compound & symmetry & case & functional & remark & result \\
\hline
D022 niobium trialuminide & - & (100) facet, 7.6 Å thick & TM & - & density of states within about 0.2 eV of the Fermi level 0.597 states/eV per atom \\
Ca$_2$In$_3$ & No. 43 & (100) facet, 5.4 Å thick & r2SCAN & - & density of states within about 0.2 eV of the Fermi level 0.559 states/eV per atom \\
Sc$_5$CN$_4$ & No. 87 & - & HSE06 & - & density of states within about 0.2 eV of the Fermi level 0.200 states/eV per atom \\
Ti$_6$Ru$_5$Ir & No. 71 & (001) facet, 12.9 Å thick & PBEsol & - & density of states within about 0.2 eV of the Fermi level 0.641 states/eV per atom \\
Sc4RhGa3 & - & (110) film, about 9 Å thick, with In for the outermost Ga & PBEsol & - & density of states within about 0.2 eV of the Fermi level 0.786 states/eV per atom \\
SrAgCu & No. 187 & - & mBEEF & - & density of states within about 0.2 eV of the Fermi level 0.358 states/eV per atom; mean Fermi velocity 7.776 10⁵ m/s \\
WMoGe$_4$ & No. 65 & (010) facet, 8.2 Å thick & HSE06 & - & density of states within about 0.2 eV of the Fermi level 0.374 states/eV per atom \\
Sc2ZrNiAu2Al3 & - & (010) film, about 12 Å thick ({10-10} on the underlying hexagonal axes), with Cu for the outermost Au & r2SCAN & - & density of states within about 0.2 eV of the Fermi level 0.578 states/eV per atom \\
MoIr$_5$ & No. 12 & (010) facet, 7.7 Å thick & r2SCAN+SOC & - & density of states within about 0.2 eV of the Fermi level 1.028 states/eV per atom \\
SrMg2SnSi & I4mm & - & BLYP & - & density of states within about 0.2 eV of the Fermi level 0.311 states/eV per atom \\
Hf$_5$CN$_4$ & No. 12 & (100) facet, 18.5 Å thick & optB88-vdW & - & density of states within about 0.2 eV of the Fermi level 0.286 states/eV per atom \\
Nb$_2$VW & No. 225 & (110) facet, 6.7 Å thick & PBEsol & - & density of states within about 0.2 eV of the Fermi level 1.244 states/eV per atom \\
Y$_3$C & - & (11-20) film, t ≈ 7 Å, outermost Y atoms replaced with La & HISS+SOC & - & density of states within about 0.2 eV of the Fermi level 0.617 states/eV per atom \\
MgNi$_2$Al & No. 123 & (110) facet, 4.1 Å thick & PBEsol & - & density of states within about 0.2 eV of the Fermi level 0.768 states/eV per atom \\
YScSb$_2$ & No. 164 & - & r2SCAN & - & density of states within about 0.2 eV of the Fermi level 0.171 states/eV per atom; mean Fermi velocity 4.907 10⁵ m/s \\
TaAuAl & No. 129 & (100) facet, 8.5 Å thick & HSE12s & - & density of states within about 0.2 eV of the Fermi level 0.466 states/eV per atom \\
LaRuSi$_2$ & No. 11 & (010) facet, 10.2 Å thick & rVV10 & - & density of states within about 0.2 eV of the Fermi level 0.529 states/eV per atom \\
strontium & No. 229 & (111) facet, 10.8 Å thick & PBEsol & - & density of states within about 0.2 eV of the Fermi level 1.405 states/eV per atom \\
HfTiPd$_4$Al$_2$ & No. 187 & (11-20) facet, 10.6 Å thick & r2SCAN+D3(BJ) & - & density of states within about 0.2 eV of the Fermi level 0.679 states/eV per atom \\
Y$_3$PdAl$_5$ & No. 189 & (10-10) facet, 6.0 Å thick & SOGGA & - & density of states within about 0.2 eV of the Fermi level 1.042 states/eV per atom \\
TiZn$_3$ & - & (0001) film, t ≈ 8 Å, outermost Zn atoms replaced with Cd & PBEsol & - & density of states within about 0.2 eV of the Fermi level 0.665 states/eV per atom; spin polarisation near the Fermi level 14.53 %; largest spin moment on one atom 1.032 μB \\
MoCr8 & I4/mmm & (101) surface, 8.1 Å film & HSE06 & - & density of states within about 0.2 eV of the Fermi level 0.598 states/eV per atom \\
Sc$_3$Mn$_2$PdGe$_3$ & No. 38 & (010) facet, 5.6 Å thick & PBEsol+SOC & not the ground state & density of states within about 0.2 eV of the Fermi level 0.912 states/eV per atom; largest spin moment on one atom 3.200 μB; largest orbital moment on one atom, in size 0.021 μB \\
La$_3$IrPt & No. 12 & (001) facet, 9.4 Å thick & r2SCAN & - & density of states within about 0.2 eV of the Fermi level 0.737 states/eV per atom \\
MoReS$_3$Se & No. 8 & sheet, 3 monolayers & optB86b-vdW & - & density of states within about 0.2 eV of the Fermi level 0.503 states/eV per atom \\
Mg$_3$Ga & No. 221 & (111) facet, 5.0 Å thick & r2SCAN-L & doubtful & density of states within about 0.2 eV of the Fermi level 0.405 states/eV per atom \\
PtSnNb$_2$S$_8$ & No. 6 & sheet, 2 monolayers & optB88-vdW & - & density of states within about 0.2 eV of the Fermi level 0.344 states/eV per atom \\
BaYBi & No. 139 & (001) facet, 9.1 Å thick & MVS & - & density of states within about 0.2 eV of the Fermi level 1.522 states/eV per atom \\
Nb5Mo3 & P4/mmm & (110) surface, 6.8 Å film & r2SCAN+D3(BJ)-ATM & doubtful & density of states within about 0.2 eV of the Fermi level 0.959 states/eV per atom \\
ScAg$_2$Zn & No. 99 & (110) facet, 9.4 Å thick & N12 & - & density of states within about 0.2 eV of the Fermi level 0.743 states/eV per atom \\
AuIn$_3$ & - & (100) film, t ≈ 10 Å, outermost In atoms replaced with Sn & PBEsol & - & density of states within about 0.2 eV of the Fermi level 0.501 states/eV per atom \\
Rh$_5$Pt$_3$ & No. 123 & (110) facet, 9.6 Å thick & r2SCAN & doubtful & density of states within about 0.2 eV of the Fermi level 1.692 states/eV per atom \\